DFT results

We ran r2SCAN on La3ONS2 in C2/m, #12 and found that its formation energy is -2.65 eV per atom.